[PBEsol] Zr5AgSn3 intermetallic (P63/mcm, #193), tin-site gallium (Ga_Sn), 16.7% Ga-doped: density of states within about 0.4 eV of the Fermi level = 0.742 states/eV per atom
[HSE06] ZrNiCuAl intermetallic (F-43m, #216): density of states within about 0.4 eV of the Fermi level = 0.317 states/eV per atom
[AM05] YbNi2B2C (I4/mmm, #139), carbon-site germanium (Ge_C), substitution level 1/5: density of states within about 0.4 eV of the Fermi level = 0.362 states/eV per atom
[BLYP] Sc5Ni2Sn (Fmmm), Pd substituting for Ni, 1 in 8: density of states within about 0.4 eV of the Fermi level = 1.163 states/eV per atom
[r2SCAN+SOC] La2AsBi (R-3m, #166), bismuth-site tin (Sn_Bi), substitution level 1/7: density of states within about 0.4 eV of the Fermi level = 0.307 states/eV per atom
[HSE06] PtAg3 intermetallic (Pm-3m, #221), platinum-site iron (Fe_Pt), substitution level 1/8 (remark: doubtful: the run may have ended in a false, metastable or unconverged electronic or spin state): density of states within about 0.4 eV of the Fermi level = 0.285 states/eV per atom, spin polarisation near the Fermi level = -29.56 %
[HSE06] zirconium titanium platinum silicide (ZrTi3Pt4Si4) (Pm, #6), titanium-site vanadium (site 1 of 3), substitution level 1/6: density of states within about 0.4 eV of the Fermi level = 0.217 states/eV per atom, spin polarisation near the Fermi level = 12.54 %, net spin moment of the cell = 0.751 μB, largest spin moment on one atom = 2.085 μB
[vdW-DF-cx] CaIr2SiGe (I4mm, #107), neutral silicon on the germanium site (Si_Ge), simulation box of 25 atoms: density of states within about 0.4 eV of the Fermi level = 0.297 states/eV per atom
[TM] MgTaPd6 intermetallic (P4/mmm, #123): density of states within about 0.4 eV of the Fermi level = 0.542 states/eV per atom
[LDA] AgCuSn intermetallic (F-43m, #216), silver-site lead (Pb_Ag), substitution level 1/8: density of states within about 0.4 eV of the Fermi level = 0.359 states/eV per atom
[r2SCAN] PdSe2 (Pa-3), Zr substituting for Pd, 1 in 8: density of states within about 0.4 eV of the Fermi level = 0.604 states/eV per atom
[r2SCAN+rVV10] Zr2CoS4 (Cm), P substituting for S (site 4 of 4), 25% P: density of states within about 0.4 eV of the Fermi level = 0.238 states/eV per atom, spin polarisation near the Fermi level = -45.16 %, net spin moment of the cell = 2.026 μB, largest spin moment on one atom = 1.885 μB
[N12] Mn2RhGa intermetallic (F-43m, #216) (remark: not the ground state): density of states within about 0.4 eV of the Fermi level = 1.343 states/eV per atom, spin polarisation near the Fermi level = -10.07 %, largest spin moment on one atom = 2.818 μB
[r2SCAN] Hf2STe3 (Pm), As substituting for Te (site 2 of 3), 1 in 12: density of states within about 0.4 eV of the Fermi level = 0.199 states/eV per atom
[mBEEF] Y4RuCu2Zn intermetallic (R-3m, #166): density of states within about 0.4 eV of the Fermi level = 0.636 states/eV per atom
[r2SCAN] CuIrRu8Ni6 intermetallic (C2/m, #12): density of states within about 0.4 eV of the Fermi level = 1.262 states/eV per atom, energy of mixing from CuRu4Ni3 and IrRu4Ni3 in the P2/m structure = 3.153 meV/atom
[PBEsol] Hf2Zr10AlGaSb4 (Imm2, #44): density of states within about 0.4 eV of the Fermi level = 0.482 states/eV per atom, highest zone-centre vibration of the computed cell = 421.8 cm⁻¹, energy of mixing from HfZr5GaSb2 and HfZr5AlSb2 in the Amm2 structure = -0.258 meV/atom
[TPSS] HfZr2N3 (P21/m): density of states within about 0.4 eV of the Fermi level = 0.315 states/eV per atom
[N12] manganese platinum nitride (Mn3PtN) (P-4m2, #115), neutral platinum on the manganese site (Pt_Mn) (site 2 of 2), simulation box of 40 atoms: density of states within about 0.4 eV of the Fermi level = 0.842 states/eV per atom, spin polarisation near the Fermi level = -1.76 %, net spin moment of the cell = 3.435 μB, largest spin moment on one atom = 3.123 μB
[HSE06] Hf5TiC2N4 (P-3m1), neutral Hf vacancy (site 1 of 3), 36-atom cell: density of states within about 0.4 eV of the Fermi level = 0.173 states/eV per atom
[LDA] Ir2NiCu2Al3 intermetallic (Cmm2, #35), neutral nitrogen interstitial (N_i), simulation box of 32 atoms: density of states within about 0.4 eV of the Fermi level = 0.503 states/eV per atom
[r2SCAN+rVV10] CaRhN (P4/mmm): density of states within about 0.4 eV of the Fermi level = 0.382 states/eV per atom
[r2SCAN] Ca2Mg3Y intermetallic (P4/mmm, #123): density of states within about 0.4 eV of the Fermi level = 0.864 states/eV per atom
[HSE06] Ca2ZnNAs (P4/mmm, #123), arsenic-site tin (Sn_As), substitution level 1/6: density of states within about 0.4 eV of the Fermi level = 0.112 states/eV per atom
[rVV10] strontium nickel germanide (SrNiGe3) (I4mm, #107): density of states within about 0.4 eV of the Fermi level = 0.346 states/eV per atom
[MS-B86bl] strontium platinum phosphide (SrPt3P) (C2/m, #12), strontium-site barium (Ba_Sr), substitution level 1/6 (remark: doubtful: the cells may differ in a second way, such as a distortion that only some of them made, so their differences needn't come from the stated change): density of states within about 0.4 eV of the Fermi level = 0.352 states/eV per atom
[PBEsol] titanium iridium germanide (TiIrGe) (P63/mmc, #194): density of states within about 0.4 eV of the Fermi level = 0.617 states/eV per atom
[HISS] hexagonal FeGe (P6/mmm), Re substituting for Ge (site 2 of 2), 1 in 18: density of states within about 0.4 eV of the Fermi level = 0.303 states/eV per atom, spin polarisation near the Fermi level = 3.40 %, net spin moment of the cell = 46.4 μB, largest spin moment on one atom = 2.774 μB
[r2SCAN+D3(BJ)] strontium ruthenium platinum germanide (Sr2RuPt3Ge4) (P-4m2, #115): density of states within about 0.4 eV of the Fermi level = 0.395 states/eV per atom
[PBEsol] tantalum vanadium nitride (TaVN) (P3m1, #156), tantalum-site bismuth (Bi_Ta), substitution level 1/9: density of states within about 0.4 eV of the Fermi level = 0.598 states/eV per atom
[HSE06] TaVSi2AsP (P4mm, #99): density of states within about 0.4 eV of the Fermi level = 0.165 states/eV per atom, energy of mixing from TaVSi2As2 and TaVSi2P2 in the P4mm structure = 29.57 meV/atom
[PBEsol] Au4Ga3Sn3 intermetallic (P3m1, #156), gallium-site cadmium (Cd_Ga) (site 1 of 3), 16.7% Cd-doped: density of states within about 0.4 eV of the Fermi level = 0.350 states/eV per atom